Calculations on the In_Hf–Li_i complex in monoclinic hafnia (charge -1, spin 1/2, about C1 symmetry, nucleus: Hf with 7 O at 2.08 to 2.24 Å, 3.23 Å from the atom with the most spin) with r2SCAN on HSE06 geometries (remark: hardly checked against measurements for such a metal; this charge is never the stable one; the orbital term is left out, and may be large; the isotropic part lacks core polarization) yield an isotropic hyperfine coupling constant of ¹⁷⁷Hf of -25.2 MHz and a ¹⁷⁷Hf dipolar HFC A_dip (A∥ = A_iso + 2A_dip) of 4.56 MHz.